Calculated properties

[r²SCAN] a-InGaZnO4 (cooling rate 270 K/ps), Ga atom (bonded to 4 O and 1 H; to 5 O without the defect; 1.72 Å from the defect) at an O vacancy holding one H (charge -1; as H on metal; the missing O was bonded to 1 In, 1 Ga and 1 Zn; nearest metals Zn at 1.5 Å, Ga at 2.0 Å, In at 2.8 Å, In at 3.2 Å and Ga at 3.3 Å) (remark: such values missed their lab check; a learned potential made the glass; it may ionize in a larger cell; metals trap two of the electrons, and in HSE06 such forms are almost never as stable as charge +1): NQCC C_Q for Ga-71 = 9.7 MHz, electric-field-gradient (EFG) asymmetry η = 0.26